[ωB97M-V/SMD//B3LYP-D4] aqueous cleavage of the Si-H bond of Si(SiH3)3-H (a cluster model of silicon) by water (helped by ethylenediamine), 1 M etchant, 3 more waters treated explicitly, associative channel (remark: this method missed its lab check): electronic energy of the reactant complex relative to the separated reactants = -27.7 kJ/mol, electronic energy of the first transition state relative to the separated reactants (Si-O forms) = 16.1 kJ/mol, electronic energy of the intermediate relative to the separated reactants (adduct) = -0.7 kJ/mol, electronic energy of the second transition state relative to the separated reactants (Si-H breaks and H transfer) = 42.5 kJ/mol, electronic energy of the product complex relative to the separated reactants = -56.4 kJ/mol
[detailed balance with unit sticking on rev-vdW-DF2] cyclo[C(CH3)CH2CH2CH2CH](ads) on Ru(0001) (remark: this method missed its lab check on binding energies): log10 of the desorption rate constant in s⁻¹ (200 °C) = 1.7, log10 of the desorption rate constant in s⁻¹ (300 °C) = 4.6, log10 of the desorption rate constant in s⁻¹ (400 °C) = 6.6
[HISS + transition-state theory with a kT/h prefactor] In dangling bond (back-bonded to two P and one O) near the Al2O3/In-terminated InP(001) interface, 0.4 Å into the InP from interface 2, the lower cation-terminated (001) face of InP against Al2O3, total charge 0, reaction: In• + H2O → In-OH + H (remark: one path at one site in one model; the released atom ends up bonded, not free; the products have a lower arrangement; not checked against measurements): log10 of the zero-point-corrected reverse rate per second (at 125 °C) = 7.6, log10 of the zero-point-corrected reverse rate per second (at 400 °C) = 10.0
[LAK ΔSCF on r2SCAN geometries] low-density non-crystalline InGaZnO4 (mass density 4.75 g/cm³), nearest metal to an H on metal at an O vacancy holding one H (charge -1; with two electrons trapped on metals) (remark: not checked against measurements; a learned potential made the glass; without the cell's charged background, about 0.2 eV higher per unit of positive charge; most sites may ionize in a larger cell; some sites include a lasting rearrangement of the glass; most sites are probably less stable than at charge +1): core-level Ga 2p binding-energy shift (relative to its element's mean in the defect-free film, mean over 16 sites where that is Ga) = -0.12 eV, core-level Ga 2p binding-energy shift (relative to its element's mean in the defect-free film, lowest of 16 sites where that is Ga) = -0.58 eV, core-level Ga 2p binding-energy shift (relative to its element's mean in the defect-free film, highest of 16 sites where that is Ga) = 0.60 eV
[RPBE ΔSCF on r2SCAN+rVV10 geometries] clean TiN(100), Si atom (bonded to 2 H, and to Ti of the surface) of intact adsorbed SiH2I2, areal coverage of 0.86 per square nanometer (remark: its lab check passed, but had no case like this; partly dissociated, with a bond stretched by over 18%): core-level Si 2p3/2 binding energy (from the Fermi level, calibrated to one measured line) = 99.75 eV
[rev-vdW-DF2 on r2SCAN+rVV10 geometries] one K atom on free-standing monolayer h-BN with a four-atom hole (one N and its three neighbours) whose 6 rim atoms each carry one H (remark: not checked against measurements): barrier to pass through the sheet from where it lands = 1.60 eV
[transition-state theory on RPBE//r2SCAN+rVV10] (001) facet of SnF4, ligand transfer F* + BCl3 → Cl* + BFCl2, which hands Cl to a top Sn atom (originally bonded to 6 F), 1.65 nm^2 surface supercell (remark: r2SCAN+rVV10 missed its lab check on barriers): log10 of the rate of crossing the barrier in s⁻¹ (from the gas at 1 Torr, per free site, 150 °C) = -15.1, log10 of the rate of crossing the barrier in s⁻¹ (from the gas at 1 Torr, per free site, 250 °C) = -12.1, log10 of the rate of crossing the barrier in s⁻¹ (from the gas at 1 Torr, per free site, 350 °C) = -10.1
[r2SCAN-D4//PBE0-D3(BJ)] gas-phase reaction Cu(P(CH3)3)Cp → CuCp + P(CH3)3 (remark: not checked against measurements): reaction enthalpy at 298 K = 255.0 kJ/mol
[r2SCAN + T-matrix and Boltzmann transport] 4H-SiC (P63mc), Cr on Si's site, 4H polytype, hexagonal (h) Si site, neutral, 2 unpaired electrons, 1e20 defects/cm³ (remark: this method missed its lab check; leaves out scattering by the defect's spin or reorientation): mean phonon-defect scattering rate from the mass change alone (2 THz) = 0.056 ns⁻¹, mean phonon-defect scattering rate from the mass change alone (3 THz) = 0.32 ns⁻¹, mean phonon-defect scattering rate from the mass change alone (4 THz) = 1.3 ns⁻¹, mean phonon-defect scattering rate from the mass change alone (6 THz) = 14 ns⁻¹, mean phonon-defect scattering rate from the mass change alone (8 THz) = 82 ns⁻¹, mean phonon-defect scattering rate from the mass change alone (12 THz) = 42 ns⁻¹
[RPBE ΔSCF on r2SCAN+rVV10 geometries] (2×2) phase of fcc-site O on Ir(111) at 1/4 ML coverage, surface O atom (bonded to Ir, and to C and Si of the adsorbate; 1.1 Å above the adsorbate-free surface's top heavy atom) beside reacted SiMe3(NMe2) (split into C4H12NSi (on Ir and O) and CH3 (on O)), areal coverage of 0.98 per square nanometer (remark: its lab check passed, but had no case like this; other products may be lower): core-level O 1s binding energy (from the Fermi level, calibrated to one measured line) = 532.40 eV
[DD-r2SCAN] zinc-blende SiGe (F-43m), Tc on Si's site, an ordered alloy, net spin 2 μB at charge +1 and 1 μB at charge 0: transition level above valence band (+1/0) = 0.07 eV, transition level below conduction band (+1/0) = 1.03 eV
[r2SCAN+rVV10//rev-vdW-DF2] CH3CHCH(ads) → CH3CCH(ads) + H(ads) on CoSi2(110) with mixed Co/Si termination (remark: the same calculation in rev-vdW-DF2 missed its lab check): activation barrier from the adsorbed reactant = 0.69 eV
[r2SCAN with HSE06 band edges] Si2ON2 (Cmc21), K on Si's site (remark: an unsure finite-size correction; the host's gap may be too narrow; the carriers probably lie mostly on the host's atoms): transition level above valence band (-2/-3) = 3.76 eV, transition level below conduction band (-2/-3) = 2.85 eV
[r2SCAN with half a core hole] amorphous In-Ga-Zn oxide (In:Ga:Zn = 4:1:1), O atom (of a hydroxyl; neighbours In at 2.12 Å (which has 6 O), In at 2.20 Å (6 O), In at 2.38 Å (6 O); H at 0.984 Å; 0.98 Å from the defect) at interstitial H (charge +1; as a hydroxyl; nearest metals In at 2.7 Å, In at 2.7 Å, In at 2.8 Å, In at 3.0 Å and In at 3.1 Å), 1 eV broadening, energy scale calibrated to ZnO's measured peak (remark: such values missed their lab check; a learned potential made the glass; the structure isn't a minimum in HSE06; includes a lasting rearrangement of the glass): onset of the O K-edge absorption (where the cross-section reaches 0.25 Mb) = 533.17 eV, centroid of the O K-edge absorption (over 528 to 548 eV) = 540.08 eV, peak energy of the O K-edge absorption (1st of 3 peaks) = 534.9 eV, peak energy of the O K-edge absorption (2nd of 3 peaks) = 539.3 eV, peak energy of the O K-edge absorption (3rd of 3 peaks) = 544.9 eV
[ωB97X-D3(BJ)] gaseous V(NH2)4, name: tetraamidovanadium: V-N distance (center to ligand) = 1.848 Å, smallest N-V-N angle = 106 degrees, largest N-V-N angle = 117 degrees
[r2SCAN+rVV10] P42/nmc tetragonal HfO2 containing 3.12% carbon on the metal sites, stress-free, Hf31CO64 SQS supercell, one configuration (remark: this method missed its lab check; the tetragonal cell is distorted, and is tetragonal only on average): energy relative to the polar Pca21 phase = 53.9 meV per formula unit
[HSE06] cubic NbC, structure optimized with r2SCAN: product ρλ of resistivity and mean free path (constant mean free path) = 7.18 ×10⁻¹⁶ Ω m²
[a collision-limit estimate on PBE0-D3(BJ)] gas-phase reaction Sn(NMe2)(OH)3 → Sn(OH)3 + NMe2 (remark: not checked against measurements): log10 of an upper bound on the high-pressure rate constant in s⁻¹ (200 °C) = -5.8, log10 of an upper bound on the high-pressure rate constant in s⁻¹ (300 °C) = -1.4, log10 of an upper bound on the high-pressure rate constant in s⁻¹ (400 °C) = 1.6
[optB88-vdW//rev-vdW-DF2] CCHCHC(O)CHC* dissociation to CCHCHCCHC* + O* at the (111) surface of rhodium (remark: not checked against measurements): reaction energy (each species adsorbed separately) = -0.33 eV
[r2SCAN-D4//PBE0-D3(BJ)] gas-phase reaction Ta(NtBu)(NEt2)3 → Ta(NtBu)(NHEt)(NEt2)2 + C2H4 (remark: not checked against measurements): reaction enthalpy at 298 K = 80.7 kJ/mol
[CCSD(T)//PBE0-D3(BJ)] the gas-phase reaction GeEt4 → GeHEt3 + C2H4 (remark: not checked against measurements): reaction enthalpy at 298 K = 115.2 kJ/mol
[rev-vdW-DF2] COH adsorbed on Mo/N-terminated β-Mo2N(001): shortest bond from adsorbate C to surface Mo = 2.15 Å, shortest bond from adsorbate O to surface Mo = 2.36 Å, C-O bond length within the adsorbate = 1.49 Å, O-H bond length within the adsorbate = 0.98 Å
[r2SCAN] amorphous In-Ga oxide (In:Ga = 3:1), In atom (with a share of the trapped electrons; neighbours O at 2.11, 2.13, 2.23, 2.31 and 2.38 Å; nearest metal Ga at 2.78 Å; 1.95 Å from the defect) at an O vacancy (charge 0; the missing O was bonded to 2 In and 1 Ga; nearest metals Ga at 1.6 Å, In at 2.0 Å, In at 2.6 Å, In at 2.9 Å and In at 3.7 Å) (remark: a learned potential made the glass): gain of s electrons in the atom's sphere (relative to the same atom without the defect) = 0.05
[r2SCAN+rVV10] a-C:H with a hydrogen content of 36 at.% (simulation cell C96H54), one Ar atom, energetically preferred site in one glass model, centered 2.35 Å from the nearest atom of the unperturbed network, closest approach Ar–H at 2.44 Å (remark: not checked against measurements; the glass is a bond-switching model): solution energy (from the free gas, negative if bound) = 0.24 eV, zero-point correction to the solution energy = 0.02 eV
[r2SCAN+rVV10//rev-vdW-DF2] the reaction Ru(tmm)(CO)* → Ru(tmm)* + CO* on Al-terminated RuAl(100), tmm: trimethylenemethane (remark: this method puts whole depositions too far uphill): reaction energy (each species adsorbed separately) = 1.55 eV
[rev-vdW-DF2//r2SCAN+rVV10] AlN(10-10), with one NH2 on each top Al and one H on each top N, after replacing 1.1 NH2 per nm² by F, reaction NH2(surface) + HF(g) → F(surface) + NH3(g), 0.93 nm^2 surface supercell (remark: not checked against measurements): mean reaction energy (from zero up to this coverage) = -1.37 eV
[ωB97M-V//PBE0-D3(BJ)] gas-phase reaction TiCl3(hmds) → TiCl3 + hmds, hmds: bis(trimethylsilyl)amido (remark: not checked against measurements; unsure, as CCSD(T) disagrees): bond dissociation enthalpy at 298 K = 345.4 kJ/mol, Gibbs energy of reaction at 298 K and 1 bar = 281 kJ/mol, Gibbs energy of reaction at 500 K and 1 bar = 237 kJ/mol, Gibbs energy of reaction at 700 K and 1 bar = 193 kJ/mol
[scalar-relativistic LDA] isolated neutral Nb–Lu atom pair, energies in the center-of-mass system, classical scattering by the repulsive branch of the lowest state identified (remark: not checked against measurements): momentum-transfer cross section (at 100 eV) = 4.71 Å², momentum-transfer cross section (at 300 eV) = 3.13 Å², momentum-transfer cross section (at 1000 eV) = 1.83 Å², momentum-transfer cross section (at 3000 eV) = 1.03 Å²
[rev-vdW-DF2] SiI3CH3 adsorbed on C54-TiSi2(111) with Si termination (remark: this method missed its lab check on binding energies): harmonic free energy of adsorption at 10 Pa (200 °C) = 0.67 eV, harmonic free energy of adsorption at 10 Pa (300 °C) = 0.93 eV, harmonic free energy of adsorption at 10 Pa (400 °C) = 1.20 eV
[scalar-relativistic Hartree-Fock] isolated neutral Pd–Au atom pair, lowest state identified, spin-unrestricted SCF (remark: unlike r2SCAN's): net number of unpaired spins (0.45 Å apart) = 3, net number of unpaired spins (1.3 Å apart) = 3
[r2SCAN+rVV10 on rescaled rev-vdW-DF2 geometries] Al/Rh-terminated RhAl(110) with one outermost Al atom replaced by Pt (remark: the same calculation in rev-vdW-DF2 missed its lab check on pure metals): substitution energy (Pt taken from solid Pt, Al returned to solid Al) = 2.08 eV, segregation energy (from the like site 4.3 Å deep, negative if this site is favored) = -0.94 eV
[scalar-relativistic r2SCAN] an isolated pair of neutral Al and Sb atoms, lowest electronic state found, relative to the separate atoms (remark: not checked against measurements): interaction energy (0.6 Å apart) = 735.6 eV, interaction energy (0.7 Å apart) = 456.0 eV, interaction energy (0.8 Å apart) = 280.1 eV, interaction energy (0.9 Å apart) = 172.8 eV, interaction energy (1 Å apart) = 109.3 eV, interaction energy (1.1 Å apart) = 71.18 eV